reaction Si(CH3)3-OSi(OH)3 + HF2⁻ (aqueous Si–O cleavage, cluster model for silylated oxides or low-k films), explicit solvation by 3 further H2O, 1 mol dm⁻³ etchant, by an associative mechanism by LC-ωPBE-D3(BJ)/SMD//B3LYP-D4 (remark: this method missed its lab check; the change with temperature is unreliable) → common logarithm of the transition-state theory (TST) rate per bond per second in 1 molar etchant at 80 °C -2.8
the gas-phase dissociation GeH2(PMe3) → GeH(PMe3) + H by PBE0-D3(BJ)//ωB97X-D3(BJ) (remark: not checked against measurements) → energy required to break the bond at T = 0 K 2.84 eV
fully H-covered 4H-SiC(0001) with one adatom on each top Si site, bis(cyclopentadienyl)ruthenium adsorbed, in-plane cell area 0.98 nm², pressure of the gas 10 Pa by transition-state theory on HSE06-D3(BJ)//r2SCAN+rVV10 (remark: not checked against measurements; on the hexagonally stacked one of this polytype's two terraces) → log10 of the equilibrium fractional coverage by the intact molecule at 250 °C, ignoring reactions -7.7
InGaZnO4 (amorphous, quench rate = 270 K/ps), O atom (bonded to 2 In and 1 Ga at 1.80 to 2.17 Å), undefected host, quenched structure no. 2 by HSE06 on r2SCAN geometries (remark: such values missed their lab check; a learned potential made the glass) → ¹⁷O quadrupolar coupling constant C_Q 4.86 MHz
*AlFI2 → *AlI2 + *F on Al3Ta(110) (Al-terminated) by rev-vdW-DF2 (remark: this method missed its lab check) → activation energy from the adsorbed reactant 0.66 eV, apparent activation energy relative to the gas-phase reactant -1.99 eV
amorphous SiO2 with 4.1 OH/nm², band of the O-H stretch of hydrogen-bonded OH bonded to Si (the 3rd highest in wavenumber of 3 such; one mode per cell) at the reacting site before the step O-H* + O-Hf(C5H5)(NMe2)2* → (O)2Hf(C5H5)(NMe2)* + HNMe2 (earlier: HfCp(NMe2)3 binds at O-H and loses NMe2 as HNMe2), A_cell = 1.5 nm² by DFT-PBEsol (remark: not checked against measurements; one small patch, and a learned potential made the glass) → integrated IR absorption intensity per cell, polarised along the surface normal 750 km/mol
Si–O bond cleavage in Si(OH)F2-OSi(OH)3 (a cluster model of SiO2) by OH⁻ in aqueous solution, explicit solvation by 3 further H2O, 1 mol dm⁻³ etchant, by an associative mechanism by ωB97M-V/C-PCM//B3LYP-D4 (remark: this method missed its lab check) → Gibbs energy change ΔG for forming the prereaction complex from the separated reactants at 25 °C -56.6 kJ mol⁻¹, activation free energy ΔG‡ from the isolated reactants to TS1 at 25 °C (H transfer with formation of the Si-O bond) -18.2 kJ mol⁻¹, ΔG(INT) vs. separated reactants (adduct, 25 °C) -74.1 kJ mol⁻¹, Gibbs energy of the Si–O cleavage transition state (TS2) at 25 °C measured from the reactants at infinite separation -17.5 kJ mol⁻¹, G(product complex) − G(separated reactants) at 25 °C -63.8 kJ mol⁻¹
Mo [Im-3m], free-standing 1.12 nm thick (110) film, 5 atomic layers by RPBE on rescaled r2SCAN geometries (remark: this method missed its lab check on elements' work functions) → electron work function 4.33 eV
the gas-phase dissociative ionization e⁻ + SiH(OMe)2 → SiH(OMe) + OCH3⁺ (rearranged) + 2 e⁻ by r2SCAN-D4//ωB97X-D3(BJ) (remark: not checked against measurements) → thermodynamic energy threshold E_thr at 0 K 10.85 eV
stepped Si(001)-(2×1) with rebonded SB steps, H-terminated except at the reaction site, reaction SiH3Cl(g) → SiH3* + Cl* (dissociative adsorption) at the two atoms of the upper terrace's last dimer (bare Si and bare Si), lateral cell area of 4.73 nm² by transition-state theory on HSE06-D3(BJ)//r2SCAN+rVV10 with a ωB97M-V cluster correction (remark: r2SCAN+rVV10 missed its lab check on barriers) → log10 of the rate coefficient in s⁻¹ for crossing the barrier out of the adsorbed state at 800 °C 10.7, log10 of the rate coefficient in s⁻¹ for crossing the barrier out of the adsorbed state at 1000 °C 10.8
amorphous Si3N4 with 4.3 NH2 and 4.3 NH per nm², MoCl5 adsorbed on a full inhibitor layer of octylphosphonic acid (bound by OctPO3H2 + NH2* → PC8H18O3* + NH3; 4.3 per nm²), 1.16 nm² cell by transition-state theory on r2SCAN+rVV10 (remark: not checked against measurements; one patch of a glass that a learned potential made; the slab has a lower form; with estimated vibrations) → log10 of the rate coefficient for molecular desorption in s⁻¹ at 250 °C 12.7
TaC [Fm-3m, No. 225], carbon-site cobalt (Co_C) by DFT-r2SCAN → partial charge on cobalt from Bader analysis -1.38 e, atomic magnetic moment of cobalt 0.0 Bohr magnetons, relaxation volume 7.2 Å³, d_min(Co-Ta) 2.34 Å
clean tungsten (110) surface, H2 adsorbed on a full inhibitor layer of 3-hexyne (bound by hexyne → C6H9* + ½ H2; 3.4 per nm²), slab cell with a surface area of 1.48 nm² by r2SCAN+rVV10 (remark: this method missed its lab check on layers' densities and losses) → molecular adsorption energy (negative if bound) -0.45 eV
clean Si(001)-(2×1), reaction PH3(g) → PH2* + H* (dissociative adsorption; PH2 goes to the Si atom and H to the P atom) at the two atoms of one dimer (bare Si and bare P), lateral cell area of 2.36 nm² by transition-state theory on rev-vdW-DF2//r2SCAN+rVV10 (remark: r2SCAN+rVV10 missed its lab check on barriers; a lower path may exist) → log10 of the reaction rate per free site in s⁻¹ from the gas at 1 Torr and 400 °C 2.8, log10 of the reaction rate per free site in s⁻¹ from the gas at 1 Torr and 600 °C 2.7, log10 of the reaction rate per free site in s⁻¹ from the gas at 1 Torr and 800 °C 2.8, log10 of the reaction rate per free site in s⁻¹ from the gas at 1 Torr and 1000 °C 2.8
reaction [Cu(C2H3O2)(H2O)5]⁺ + C2H3O2⁻ ⇌ [Cu(C2H3O2)2(H2O)3] + 2 H2O in aqueous solution, ligand, in any protonation state: acetate by r2SCAN-D4/SMD//B3LYP-D4 with 12 explicit outer waters (remark: the same calculation in ωB97M-V/SMD missed its lab check; the method's mean absolute error on like measurements is 1.9 log units) → log K for binding at 25 °C 3.0
the gas-phase dissociation Ir(C4H6)⁻ → Ir⁻ + 1,3-C4H6, ligand: butadiene by ωB97M-V//ωB97X-D3(BJ) (remark: not checked against measurements) → D(0 K) 1.67 eV
solid Au(C9H18N2)(hmds) (C9H18N2 has SMILES CC(C)N1[C-]=[N+](C(C)C)CC1), molecular solid, C2/c, 2 f.u. per primitive cell by rev-vdW-DF2 → d_avg(Au–C) 1.995 Å, d_avg(Au–N) 2.044 Å, shortest intermolecular H···H distance 2.23 Å, shortest non-bonded C...H distance between molecules 2.95 Å, shortest non-bonded N...H distance between molecules 2.84 Å, shortest non-bonded Au...C distance between molecules 3.89 Å
prereactive complex for MoO2Br2(g) + Si(NH2)(OSiH3)3(g) → MoO(NHSi(OSiH3)3)(OH)Br2(g), singlet; second reactant: a molecular model of an amino group on oxide; surface modeled: silicon oxynitride by ωB97M-V//ωB97X-D3(BJ) (remark: not checked against measurements) → ΔH_298 with respect to the isolated reactants -84.5 kJ mol⁻¹
neutral loss of SiH3 on electron ionization of gas-phase Zr(SiH3)4 (giving rearranged Zr(SiH3)3⁺ + 2e⁻) by r2SCAN-D4//ωB97X-D3(BJ) (remark: not checked against measurements) → thermodynamic energy threshold E_thr at 0 K 8.00 eV
a-InGaZnO (In:Ga:Zn = 4:1:1), O atom (bonded to 4 In; 3.52 Å from the defect) at an O vacancy (charge +2; the missing O was bonded to 3 In and 1 Zn; nearest metals In at 2.4 Å, In at 2.6 Å, Zn at 2.6 Å, In at 2.7 Å and In at 3.3 Å) by DFT-r2SCAN (remark: not checked against measurements; a learned potential made the glass; without the cell's charged background, about 0.2 eV higher per unit of positive charge; with the core hole its sign may differ) → O 1s BE shift (initial state only) vs. mean O BE of the defect-free film 0.71 eV, initial-state O 1s core-level binding energy shift relative to the same atom in the defect-free structure 0.10 eV
the aqueous cleavage of the Ge-H bond of GeH(GeH3)(OH)-H (a cluster model of germanium) by HF2⁻, 3 further explicit waters, etchant at 1 mol/L, an alternative to the lowest path found, associative path by ωB97M-V/C-PCM//B3LYP-D4 (remark: this method missed its lab check; rough, as a constrained structure stands in for a saddle; ωB97M-V's barriers for Ge and SiGe are far above those from measured etch rates) → free energy of activation ΔG_act (25 °C, max. rise from reactants or any prior minimum) 119.5 kJ mol⁻¹
a-InGaZnO (In:Ga:Zn = 3:1:2), O atom (bonded to 2 In and 1 Zn; 3.40 Å from the defect) at interstitial H (charge +1; as a hydroxyl; nearest metals Zn at 2.3 Å, Ga at 2.4 Å, Zn at 2.7 Å, In at 2.8 Å and Ga at 2.9 Å) by DFT-r2SCAN (remark: such values missed their lab check; a learned potential made the glass) → ¹⁷O quadrupolar coupling constant C_Q 5.15 MHz, electric-field-gradient (EFG) asymmetry η 0.54
elementary step CH2OH* → CHOH* + H* on the Si-terminated (011) surface of IrSi (axes b < a < c) by rev-vdW-DF2 (remark: this method missed its lab check) → activation energy from the adsorbed reactant 0.59 eV
amorphous SiCN:H with a hydrogen content of 39 at.% (simulation cell Si36N22C28H54), one HF molecule, one simulation cell's bottleneck, Si13C10N3 ring, centered 2 Å from the closest atom of the pristine glass, closest contact H···H = 1.58 Å by transition-state theory on r2SCAN+rVV10 (remark: not checked against measurements; the glass is a bond-switching model; for the intact gas, which may also react with the glass; uncertain by an order of magnitude or more; a real film may be far more permeable) → log_10 of the 200 °C dilute-gas permeability through that cell, expressed in mol s⁻¹ m⁻¹ Pa⁻¹ -15.1, log_10 of the 400 °C dilute-gas permeability through that cell, expressed in mol s⁻¹ m⁻¹ Pa⁻¹ -14.9